First-principles data

## AlIn3Sc12 in P4/mmm, tetragonal
r2SCAN results
mean atoms-in-molecules (AIM) basin volume for Sc: 16.5 Å³
mean atoms-in-molecules (AIM) basin volume for In: 40.2 Å³
mean atoms-in-molecules (AIM) basin volume for Al: 37.6 Å³

## YRh2IrGa4 in R-3m
r2SCAN results
reflectance at a wavelength of 450 nm: 44 %
reflectance at a wavelength of 550 nm: 48 %
reflectance at a wavelength of 633 nm: 49 %
reflectance at a wavelength of 650 nm: 49 %

## Zn3Au5 in P4/mmm, tetragonal
r2SCAN results
Au 5d orbital occupancy per atom: 9.8
occupied Au 5d band center relative to the Fermi level: -4.86 eV
Zn 3d orbital occupancy per atom: 10
occupied Zn 3d band center relative to the Fermi level: -7.87 eV

## La4GaSbO in Cmcm
r2SCAN+rVV10 results
O 2p orbital occupancy per atom: 4.6
occupied O 2p band center relative to the Fermi level: -5.25 eV

## Ag2KF6 in P4/mmm, tetragonal
r2SCAN results
formation energy per atom: -1.7 eV/atom

## Al4Mn in Cm, monoclinic
r2SCAN results
d ln μ/d ln V of the magnetic moment μ: 2.69
bulk modulus: 92.1 GPa

## Mg11Ba in I41/amd, tetragonal
r2SCAN results
nearest-neighbour spacing d(Mg–Mg): 3.03 Å
dNN(Ba–Mg): 3.89 Å

## Al2BaTe4 in P4/nbm, tetragonal
GW (G0W0@r2SCAN) results
calculated smallest direct gap: 2.88 eV
renormalisation factor Z at the valence-band maximum: 0.79
QP renormalization factor Z_CBM: 0.80
calculated electronic band gap Eg with SOC included: 2.63 eV
calculated Eg^dir (with SOC): 2.63 eV

## C26H22Br2N2O4 in P-1, triclinic
r2SCAN+SOC results
SOC-induced valence-band spin splitting: 0.00 meV
VB spin-splitting coefficient α: 0.00 eV Å
spin-orbit-induced spin splitting in the conduction band: 0.00 meV
spin-splitting coefficient α for conduction electrons: 0.00 eV Å

## Cs3PbCe3Te8 in R-3m
r2SCAN+rVV10 results
V/N: 43 Å³/atom

## InZn2RuBa in P4/mmm, tetragonal
r2SCAN results
ωp: 3.77 eV
r.m.s. Fermi speed: 6.09 ×10⁵ m/s
ρ0λ product: 23.5 ×10⁻¹⁶ Ω m²
smallest principal plasma frequency: 3.57 eV
maximum plasma energy ħω_p: 4.14 eV
figure of merit ρλ along the optimal transport axis: 18.9 ×10⁻¹⁶ Ω m²

## WNb2Ta in P4/mmm, tetragonal
r2SCAN results
DOS at EF with SOC: 1.08 per eV per atom
binding energy per atom relative to free atoms (SOC included): 6.96 eV/atom

## ZnCo2ScGe2 in P-3m1, trigonal
r2SCAN results
formation energy per atom: -0.3 eV/atom

## La2RhAu3Ga4 in P-4m2
r2SCAN results
reflectance at a wavelength of 450 nm: 50 %
reflectance at a wavelength of 550 nm: 56 %
reflectance at a wavelength of 633 nm: 56 %
reflectance at a wavelength of 650 nm: 57 %

## CuRhTi2 in I4/mmm, tetragonal
r2SCAN results
main component Vzz of the EFG tensor at Cu: -2.49 ×10²¹ V/m²
EFG asymmetry (Cu): 0.00
magnitude of the Cu quadrupole coupling constant: 13.2 MHz
highest NQR transition frequency for Cu: 6.62 MHz

## GdHF10B2 in P21/m, monoclinic
r2SCAN results
average Bader charge of Gd: 2.45 e
average Bader charge of B: 2.53 e
average Bader charge of H: 0.77 e
average Bader charge of F: -0.83 e

## Rb(NH3)2Se in C2/c
r2SCAN+rVV10 results
reflectance at a wavelength of 450 nm: 11 %
reflectance at a wavelength of 550 nm: 6 %
reflectance at a wavelength of 633 nm: 29 %
reflectance at a wavelength of 650 nm: 31 %

## PdMgSc2 in P4/mmm, tetragonal
r2SCAN results
reflectance at a wavelength of 450 nm: 42 %
reflectance at a wavelength of 550 nm: 50 %
reflectance at a wavelength of 633 nm: 56 %
reflectance at a wavelength of 650 nm: 57 %

## Pt3La4 in R-3c, rhombohedral
r2SCAN results
Fermi-level density of states: 0.82 per eV per atom

## Sr2IrPdN in P4/mmm
r2SCAN results
dNN(Ir–N): 1.86 Å
dNN(Sr–N): 2.70 Å
dNN(Sr–Pd): 3.28 Å

## Zn3CaSr in Cmcm, orthorhombic
r2SCAN results
V/N: 26 Å³/atom

## UAg3S4 in P2/c, monoclinic
r2SCAN shifted to the HSE06 gap results
calculated energy difference ΔE (absorption onset minus band gap): 0.04 eV
optical absorption edge at 10 μm⁻¹ (direct transitions only): 1.50 eV
linear absorption coefficient (direct transitions, 589 nm): 28 per μm
maximum theoretical PV efficiency for a 0.5-micrometer-thick absorber (direct absorption only): 29.7 %

## Ni2ScP2 in I4/mmm, tetragonal
r2SCAN results
ρλ along the worst axis: 18.1 ×10⁻¹⁶ Ω m²

## Yb2Ni7 in R-3m
r2SCAN results
magnitude of ms(Yb) with SOC: 0.26 μB
net spin magnetic moment including spin–orbit interaction: 3.03 μB per formula unit